1. Re(0001) on In2O3(0001) (corundum structure): r²SCAN+rVV10 interlayer distance at the interface 2.17 angstrom